With r²SCAN+rVV10, we obtain for Ni2Si(100) [Pnma] on top of ScN(100) [Fm-3m] (remark: this method failed a lab check: work of separation) a work of separation W_sep of 2.70 J m⁻².
Calculations on the Co(0001)/rock salt-structured ZrN(001) interface with r²SCAN+rVV10 yield a work of separation W_sep of 2.95 J m⁻², an adhesion work (no more than twice the surface energy of the metal) of 2.95 J m⁻², a Young–Dupré contact angle of 81 degrees and an interface spacing of 2.24 Å.
Calculations on Pm-3m ScRh3(100) on I4/mmm Y2BiO2(001) with r²SCAN+rVV10 yield a work of separation W_sep of 3.60 J m⁻², a shortest nearest-neighbor distance across the interface of 2.72 Å and a CPD of -0.34 eV.
Calculations on P63/mmc WB2(0001) on P4/nbm BaAl2Te4(100) with r²SCAN+rVV10 (remark: this method failed a lab check: work of separation) yield a work of separation W_sep of 2.09 J m⁻².
With r²SCAN+rVV10, we obtain for Pm-3m BaMoO3(111) on P-3m1 PtSe2(0001) a work of separation W_sep of 1.68 J m⁻², a shortest nearest-neighbor distance across the interface of 2.34 Å and a CPD of -0.95 eV.
Calculations on Pnnm PtGe2(110) on R-3m CdCN2(01-12) with r²SCAN+rVV10 (remark: this method failed a lab check: work of separation) yield a work of separation W_sep of 0.48 J m⁻².
With r²SCAN+rVV10, we obtain for CuCl(110) [F-43m] on top of CuAlS2(110) [I-42d] an ideal work of separation of 0.91 J m⁻², a distance between the closest film and substrate atoms of 2.16 Å and an interface dipole of -0.62 eV.
With r²SCAN+rVV10, we obtain for the CuPd(110)/scheelite-structured BaWO4(101) interface (remark: this method failed a lab check: a work of adhesion's change between two substrates) a work of separation W_sep of 0.63 J m⁻², an adhesion work (no more than twice the surface energy of the metal) of 0.63 J m⁻² and a Young–Dupré contact angle of 133 degrees.
Calculations on Ni3C(01-12) [R-3c] on top of TaB2(10-11) [P6/mmm] with r²SCAN+rVV10 yield a work of separation W_sep of 4.13 J m⁻², a shortest nearest-neighbor distance across the interface of 1.95 Å and a CPD of 0.13 eV.
Calculations on ZrO2(11-1) [P21/c] on top of Sr3SiO5(101) [P4/ncc] with r²SCAN+rVV10 yield a work of separation W_sep of 2.05 J m⁻², a shortest nearest-neighbor distance across the interface of 1.99 Å and an interface dipole of 1.79 eV.
With r²SCAN+rVV10, we obtain for La4Ti3O12(0001) [R-3] on top of NdBO3(011) [Pnma] a work of separation W_sep of 1.69 J m⁻², a shortest nearest-neighbor distance across the interface of 2.36 Å and an interface dipole of 0.36 eV.
Calculations on Nb(100) [Im-3m] on top of ZrS(001) [P4/nmm] with r²SCAN+rVV10 yield a work of separation W_sep of 2.61 J m⁻², a shortest nearest-neighbor distance across the interface of 2.41 Å and a CPD of 0.46 eV.
With r²SCAN+rVV10, we obtain for Fm-3m SnTe(100) on P42/mnm GeO2(100) a work of separation W_sep of 0.49 J m⁻², a shortest nearest-neighbor distance across the interface of 2.69 Å and an interface dipole of -1.27 eV.
Calculations on InGaAs2(100) [P-4m2] [zincblende (110)] on top of Ca2Nb2O7(110) [Fd-3m] with r²SCAN+rVV10 yield a work of separation W_sep of 0.40 J m⁻², a shortest nearest-neighbor distance across the interface of 1.93 Å and an interface dipole of 1.53 eV.
Calculations on WC(11-20) [P-6m2] on top of Ca2Sn(100) [Pnma] with r²SCAN+rVV10 (remark: this method failed a lab check: work of separation) yield a work of separation W_sep of 2.25 J m⁻².
With r²SCAN+rVV10, we obtain for the Al(001)/TiSi2(010) (C54 type) interface a work of separation W_sep of 2.37 J m⁻², an adhesion work (no more than twice the surface energy of the metal) of 2.37 J m⁻², a Young–Dupré contact angle of 13 degrees and an interface spacing of 1.41 Å.